Computed values

- rhombohedral AsTeI in R3m: HSE06+D3 net moment 0.00 μB/atom
- NaC8 in R3m: r²SCAN+rVV10 net moment 0.00 μB/atom
- tetragonal ordered Na0.5Li1.5S in P4/nmm: r²SCAN+rVV10 net moment 0.00 μB/atom
- cubic tin(II) oxide in Fm-3: r²SCAN net moment 0.00 μB/atom